Simulation summary

Compound  Space group  System  Method  Remark  Result
gaseous PtF2  -  10 Pa in 100 Pa of N2  unimolecular rate theory on CCSD(T)//PBE0-D3(BJ)  the same calculation in ωB97M-V missed its lab check on main-group rates; spin-orbit coupling is treated only roughly  log10 of the upper limit to the total single-step unimolecular decomposition rate in s⁻¹ at 100 °C -48.7; log10 of the upper limit to the total single-step unimolecular decomposition rate in s⁻¹ at 200 °C -36.2; log10 of the upper limit to the total single-step unimolecular decomposition rate in s⁻¹ at 300 °C -28.0; log10 of the upper limit to the total single-step unimolecular decomposition rate in s⁻¹ at 400 °C -22.3
gaseous IrF2⁻  -  anion of: iridium difluoride  ωB97M-V//ωB97X-D3(BJ)  -  spin multiplicity of the lowest electronic state 3
In-Ga-O in the amorphous phase (In:Ga at. ratio 3:1)  -  In atom (bonded to 6 O; 3.54 Å from the defect) at interstitial H (charge -1; as a hydroxyl; nearest metals In at 2.6 Å, In at 2.6 Å, In at 2.6 Å, In at 2.8 Å and In at 3.1 Å)  r²SCAN  not checked against measurements; a learned potential made the glass; it may ionize in a larger cell; metals trap two of the electrons, and in HSE06 such forms are almost never as stable as charge +1; includes a lasting rearrangement of the glass; without the cell's charged background, about 0.2 eV higher per unit of positive charge; with the core hole its sign may differ  In 1s XPS binding energy shift (initial-state approximation) referenced to the mean of all In sites in the defect-free film -0.22 eV; initial-state chemical shift of the In 1s XPS binding energy from the same atom's defect-free value -0.10 eV
amorphous HfO2 with 6.7 OH per nm²  -  reaction O-H* + Hf(NMe2)4 → O-Hf(NMe2)3* + HNMe2 (Hf(NMe2)4 = tetrakis(dimethylamido)hafnium) at a full inhibitor layer of hexafluoroacetylacetone (enol) (bound by Hhfac + OH* → C5HO2F6* + H2O; 2.5 per nm²), 1.19 nm² cell, gas at 10 Pa  transition-state theory on HSE06-D3(BJ)//r2SCAN+rVV10  not checked against measurements; a surface atom is drawn up, over an unknown barrier; an unconfirmed saddle; one patch of a glass that a learned potential made; with estimated vibrations  Arrhenius activation energy at 250 °C, relative to the adsorbed state 2.46 eV; log10(k/s⁻¹) from the adsorbed state at 250 °C -13.8; log10(k_rev/s⁻¹) at 250 °C 9.7; log10 of the reactive sticking probability at 250 °C -28.3
reaction Ru(C2H5)Cp(CO)2* → Ru(cyclo[CCHCHCHCH])(C2H5)(CO)2* + H* on Ru(0001)  -  -  harmonic transition-state theory on optB88-vdW//rev-vdW-DF2  the same calculation in rev-vdW-DF2 missed its lab check on barriers; a ligand is bound by another atom than usual  log10 of the reverse rate coefficient in s⁻¹ per surface site at 300 °C, for unit coverages of the reacting species -2.7
Ti2Pd3  Cmcm  r2SCAN-optimized geometry, lattice parameters a > b > c  r²SCAN  -  product of bulk resistivity and electron mean free path for current along a, with constant mean free path 21.8 ×10⁻¹⁶ Ω m²; resistivity–mean free path product for transport along b, constant-λ approximation 15.9 ×10⁻¹⁶ Ω m²; c-axis ρ₀λ figure of merit in the constant-mean-free-path approximation 14.4 ×10⁻¹⁶ Ω m²; product of bulk resistivity and electron mean free path ρ_0λ (constant λ, conductivity averaged over directions) 16.8 ×10⁻¹⁶ Ω m²
bare NiAl (110) substrate  -  Cl atom (bonded to Ni and 2 Al of the surface) of reacted SiH3Cl (split into SiH3 (on Ni) and Cl (on Al and Ni)), adsorbed at a surface density of 1.08 × 10¹⁴ per cm²  PBEsol ΔSCF on r2SCAN+rVV10 geometries  its lab check passed, but had no case like this; other products may be lower  Cl 2p3/2 core-electron binding energy (CEBE) from E_F on a scale anchored to one measured line 198.79 eV
gas-phase dissociative electron attachment e⁻ + HfCl3(NEtMe) → HfCl2(NEtMe)⁻ + Cl  -  -  r2SCAN-D4//ωB97X-D3(BJ)  not checked against measurements  thermodynamic threshold energy at 0 K 4.69 eV
the reaction MoCp(CO)2(NO)* → MoCp(CO)2* + NO* on Mo(111)  -  -  RPBE//rev-vdW-DF2  this method puts whole depositions too far uphill  ΔE of reaction with adsorbates at infinite separation -0.01 eV
a-SiO2 with 4.1 surface OH sites per nm²  -  band of the antisymmetric N-C stretch of CH3 bonded to N (mixed with the rock of CH3 bonded to N; one mode per cell) at the reacting site before the step O-H* + O-Hf(C5H5)(NMe2)2* → (O)2Hf(C5H5)(NMe2)* + HNMe2 (earlier: HfCp(NMe2)3 binds at O-H and loses NMe2 as HNMe2), lateral cell size 1.5 nm²  r2SCAN+rVV10  not checked against measurements; one small patch, and a learned potential made the glass  IR intensity per cell with the field normal to the surface 1.1 km/mol
interstitial O2 in a-InGaZnO with In:Ga:Zn = 3:1:2  -  located by a void, where at net charge 0 it sits as triplet molecular O2, one end forming a 2.59 Å In–O bond and the other O free of metal bonds, electron chemical potential at the CBM, referred to gaseous O2  HSE  a learned potential made the glass; not checked against measurements, and a related check on crystals missed; without dispersion; one site in one model  formation energy in charge state 0 1.22 eV; formation energy in charge state -1 0.78 eV; formation energy in charge state -2 0.65 eV
hydroxylated monoclinic ZrO2(-111), with 4.5 bridging OH per nm²  -  reaction C4H12NOSi* + H* → C4H13NOSi at a full inhibitor layer of bis(dimethylamino)dimethylsilane (bound by SiMe2(NMe2)2 + H* → SiC4H12N* + C2H7N; 2.3 per nm²), 1.33 nm² cell  rev-vdW-DF2//r2SCAN+rVV10  r2SCAN+rVV10 missed its lab check on layers' densities and losses  energy barrier 0.65 eV; energy of reaction to the adsorbed products 0.65 eV; ΔE_rxn to the separated products 2.16 eV; energy cost of desorbing the volatile by-product 1.51 eV
gas-phase dissociative ionization e⁻ + TaCl5(SMe2) → TaCl5 + Me2S⁺ + 2 e⁻  -  -  B2GP-PLYP-D3(BJ)//ωB97X-D3(BJ)  not checked against measurements  thermodynamic threshold energy at 0 K 9.61 eV
β-Si3N4(0001) with NH2 and NH coverages of 6.0 and 6.0 nm⁻²  -  etch step (*N)2SiF2 + COF2(g) → (*N)SiF3 + *N(COF) (COF2 breaking the Si-N back bond; once the site has reacted with 1 HF; the site also has a dative bond to *NH2), periodic slab with a lateral area of 1.50 nm²  HSE06-D3(BJ)//r2SCAN+rVV10  r2SCAN+rVV10 missed its lab check on barriers  reaction barrier measured from the adsorbed initial state 1.42 eV; barrier height relative to the separated reactants 1.03 eV; reverse activation energy 0.88 eV
*CH2 → *CH + *H on t-MoSi2(112) (tetragonal phase, Si-terminated)  -  -  harmonic transition-state theory on optB88-vdW//rev-vdW-DF2  the same calculation in rev-vdW-DF2 missed its lab check on barriers; the surface itself rearranges  log10 of the reverse rate coefficient in s⁻¹ per surface site at 300 °C, for unit coverages of the reacting species 3.6
rutile SnO2  P4_2/mnm  In-F pair (In_Sn–F_O), charge 0, atom: O with 2 Sn at 2.02 to 2.04 Å and 1 In at 2.14 Å, 2.1 Å from the defect  r2SCAN ΔSCF  such values missed their lab check  E_B(O 1s) − E_B(O 1s, perfect crystal) -0.45 eV; O 1s initial-state CLS vs. defect-free bulk -0.46 eV; core-hole screening component of the oxygen 1s XPS chemical shift vs. the defect-free crystal 0.01 eV
clean (110) facet of W  -  tricarbonyl(trimethylenemethane)ruthenium adsorbed on a full inhibitor layer of 3-hexyne (bound by hexyne → C6H9* + ½ H2; 3.4 per nm²), less one molecule per cell,, lateral cell area: 1.48 nm²  rev-vdW-DF2//r2SCAN+rVV10  not checked against measurements  energy change on adsorption of the intact molecule (negative if bound) -0.76 eV
aqueous cleavage of the Si-P bond of SiH2(OH)-PH2 (a cluster model of phosphorus-doped silicon) by HF  -  1 M etchant, 3 more waters treated explicitly, associative channel  r2SCAN-D4/SMD//B3LYP-D4  this method missed its lab check  ΔG of the reactant complex vs. separated reactants (25 °C) 20.5 kJ mol⁻¹; free energy of TS1 with respect to the isolated reactants at 25 °C (Si–F formation with 2 H transfers) 47.0 kJ mol⁻¹; ΔG(INT) vs. separated reactants (adduct, 25 °C) 44.8 kJ mol⁻¹; relative free energy of the product complex (PC) at 25 °C, with the sum of the isolated reactants set to zero -64.8 kJ mol⁻¹
diamond cubic Si  Fd-3m  Ir on Si's site, charge +1, no free-carrier scattering, 1e20 defects/cm³  r2SCAN + T-matrix and Boltzmann transport  this method missed its lab check on dopants that give free carriers  mean phonon-defect scattering rate at 1 THz (mass perturbation only) 1.2 ns⁻¹; mean phonon-defect scattering rate at 1.5 THz (mass perturbation only) 11 ns⁻¹; mean phonon-defect scattering rate at 2 THz (mass perturbation only) 120 ns⁻¹; mean phonon-defect scattering rate at 3 THz (mass perturbation only) 160 ns⁻¹; mean phonon-defect scattering rate at 4 THz (mass perturbation only) 77 ns⁻¹; mean phonon-defect scattering rate at 6 THz (mass perturbation only) 74 ns⁻¹
wurtzite InN  P6_3mc  interstitial Cu (Cu_i)  DD-RSH-CAM  an unsure finite-size correction; a lower state may be missing; less sure for a partly filled d or f shell; a charge may not be stable; this method missed its lab check  (2+/+) CTL above the VBM 0.29 eV; (2+/+) CTL below the CBM 0.39 eV
CpH adsorbed on Ni/Si-terminated NiSi(010) (axes b < a < c)  -  -  rev-vdW-DF2  -  ΔZPVE on adsorption 0.06 eV; q_ads (Bader) -1.23 e; work function change upon adsorption at one adsorbate per 1.16 nm² -0.61 eV; maximum harmonic vibrational wavenumber of the adsorbate 3089 1/cm
gaseous Ir(NH2)  -  name: amidoiridium  binary-encounter-Bethe (BEB) theory on Hartree-Fock orbitals with an ωB97M-V threshold  not checked against measurements; its ionization threshold is unsure; Hartree-Fock's electronic state may differ from DFT's  ⟨σ_ion v⟩ for Maxwellian electrons at kT_e = 2 eV 5.4e-16 m³/s; ⟨σ_ion v⟩ for Maxwellian electrons at kT_e = 3 eV 3.4e-15 m³/s; ⟨σ_ion v⟩ for Maxwellian electrons at kT_e = 5 eV 1.8e-14 m³/s; ⟨σ_ion v⟩ for Maxwellian electrons at kT_e = 10 eV 7.6e-14 m³/s
α-AlF3(11-20)  -  reaction Al(CH3)3* → Al vacancy + Al(CH3)3(g) at a top Al atom (originally bonded to 5 F), 1.39 nm² cell  rev-vdW-DF2//r2SCAN+rVV10  not checked against measurements; a state may be metastable; includes a rearrangement of the surface  E_des of the etch product 1.72 eV
ZnO  P63mc  Br on O's site at the prismatic stacking fault on (11-20), with a shift of 1/2[1-101], charge +1  PBEsol on r2SCAN geometries  not checked against measurements  segregation energy at the site closest to the fault plane (negative = bound) -0.397 eV
cubic In2O3  -  Bi on the In site (Bi_In), 6-fold O-coordinated In site, mean distance 2.19 Å, total magnetic moment 1 μB for q = +1 and 0 μB for q = 0  r²SCAN  this method missed its lab check  (+/0) CTL above the VBM 1.12 eV; donor ionization energy (+/0) 0.54 eV
diamond-cubic Ge  Fd-3m  interstitial O next to interstitial O, at the measured lattice, charge 0, Cs symmetry, atom: the other of the defect's two O, with 2 Ge as neighbours  r²SCAN  -  bond angle θ(Ge-O-Ge) 121 deg
amorphous In-Ga-Zn oxide (In:Ga:Zn = 10:1:1)  -  O atom (bonded to 4 In; 2.85 Å from the defect) at an O vacancy (charge +2; the missing O was bonded to 2 In and 1 Zn; nearest metals In at 2.1 Å, Zn at 2.2 Å, In at 2.6 Å, In at 3.3 Å and In at 3.4 Å)  r²SCAN  not checked against measurements; a learned potential made the glass; without the cell's charged background, about 0.2 eV higher per unit of positive charge; with the core hole its sign may differ  O 1s XPS binding energy shift (initial-state approximation) referenced to the mean of all O sites in the defect-free film -0.13 eV; initial-state chemical shift of the O 1s XPS binding energy from the same atom's defect-free value -0.23 eV
tetragonal (P42/nmc) HfO2 with Al on 12.5% of the cation sites and compensating vacancies on 3.12% of the O sites, with the dopants clustered on neighbouring sites  -  stress-free, Hf28Al4O62 cell  HSE06 on r2SCAN+rVV10 geometries  not checked against measurements; the tetragonal cell is distorted, and is tetragonal only on average  theoretical band gap (counting any defect levels) 5.99 eV
the reaction Al(CH3CH(CH2)CH3)F* → Al(CH3CH(CH2)CH3)* + F* on Al/Co-terminated CoAl(110)  -  -  rev-vdW-DF2  -  length of the breaking Al-F bond in the transition state 2.72 Å; rigid-slab imaginary frequency at the first-order saddle point, given as a positive number 119 1/cm; net atomic Bader charges summed over the adsorbate in the transition state 0.08 e; E_ZPE(TS) − E_ZPE(IS) -0.01 eV
intermediate in the aqueous cleavage of the Sn-O bond of Sn(OH)3-OSn(OH)3 (a cluster model of SnO2) by acetic acid  -  3 further explicit waters, etchant at 1 mol/L, a path on which the metal first binds the new group; at this point: with the bond whole and a new group other than water on the metal  ωB97M-V/SMD//B3LYP-D4  -  bond order (Wiberg) of the Sn–O linkage to the departing fragment 0.46; IAO charge on the central Sn atom 1.96 e; IAO charge on the leaving O -0.87 e
monoclinic As2Te3  -  Mg on the As site (Mg_As), Wyckoff position 4i, 6-fold coordinated by Te, average bond length 2.88 Å  DD-RSH-CAM + a hydrogenic model with r2SCAN's band mass  spin-orbit coupling matters here, and is left out; this method missed its lab check  acceptor ionization energy (0/-) 0.00 eV; (0/-) CTL below the CBM 0.60 eV
the 180° domain wall on (21-30) in wurtzite AlN  -  an IDB* with a kink every 2½ cells, whose step moves those kinks, at +5% biaxial strain across the polar axis  HSE06 on r2SCAN+rVV10 geometries  not checked against measurements  domain wall formation energy (DWE) 215.6 mJ/m²; E_a for one-step motion of the whole domain wall, per unit area 110.3 mJ/m²